Calculated properties

formula & symmetry & system & theory & surface formation energy [J/m²] \\
\hline
Mg2Si & Pnma & (101) surface, ending in MgSi over Mg & r2SCAN meta-GGA & 0.94 \\
Ag4TeS5 & I4/m & (101) surface, ending in half a plane of S over Ag, S and Ag & r2SCAN meta-GGA & 0.38 \\
WSeS (tungsten sulfoselenide) & P-3m1, trigonal & (0001) surface plane, Se termination above W, Se and S & r2SCAN+rVV10 & 0.21 \\
(100)-oriented La6PtAg5 surface & Cmmm, orthorhombic & La6PtAg5 termination above La6PtAg5 & r2SCAN meta-GGA & 0.84 \\
CrRh3 & Pm-3m & (110) surface, ending in half a plane of Rh over CrRh & r2SCAN meta-GGA & 2.54 \\
(201)-oriented Ca3Ga4Ge2 surface & C2/m, monoclinic & half a layer of Ca termination above Ga & r2SCAN meta-GGA & 1.02 \\
(001)-oriented Sc2Nb3Si4 surface & Pnma, orthorhombic & Sc2Nb2 termination above Si & r2SCAN meta-GGA & 2.37 \\
Sc2Sb & P4/nmm & (001) surface, ending in Sc over Sb & r2SCAN meta-GGA & 0.84 \\
Cs2Cr(SO4)2·6H2O & P21/c & (10-2) surface, ending in H over O, half a plane of H, half a plane of H, H and O & r2SCAN+U & 0.19 \\
(131)-oriented Y6AuS5 surface & C2/m, monoclinic & Y6AuS5 termination above Y6AuS5 & r2SCAN meta-GGA & 0.78 \\
(001)-oriented ZrPt surface & Cmcm, orthorhombic & ZrPt termination above ZrPt & r2SCAN meta-GGA & 2.06 \\
(11-1)-oriented monoclinic yttrium niobate surface & - & O termination above Y & r2SCAN meta-GGA & 1.29 \\
(001)-oriented trirutile iron tellurate surface & - & FeO2 termination above TeO2 & r2SCAN+U & 1.54 \\
(101)-oriented Ti5CuSb2 surface & I4/mcm, tetragonal & Ti termination above Sb & r2SCAN meta-GGA & 1.53 \\
(110)-oriented Ag3VSe2S2 surface & Cmm2, orthorhombic & half a layer of Ag termination above Se & r2SCAN+rVV10 & 0.42 \\
(101)-oriented Nb2Ir2InSb surface & I-42d, tetragonal & half a layer of Ir termination above NbSb & r2SCAN meta-GGA & 2.29 \\